First-principles data

1. rhombohedral Ca2 I2 Te1 (R-3m, No. 166): optB88-vdW CBM effective mass 0.68 m₀
2. rhombohedral Al1 B2 Ga2 P5 (R3m, No. 160): DFT-r2SCAN CBM effective mass 0.41 m₀
3. Mg2HgZn5Se8 (P3m1): DFT-PBEsol CBM effective mass 0.09 m₀
4. Mg6NPSb2 (Fm-3m): r2SCAN+rVV10 CBM effective mass 0.20 m₀
5. tetragonal Be1 P4 Si2 Zn1 (I-4, No. 82): DFT-HSE06 CBM effective mass 0.38 m₀
6. VIrPb (F-43m): DFT-PBEsol CBM effective mass 0.39 m₀
7. Ra2LaBiO6 (C2/m): v2-sregTM CBM effective mass 0.46 m₀
8. GaAl2B2N5 (Cm): DFT-r2SCAN (remark: doubtful) CBM effective mass 0.43 m₀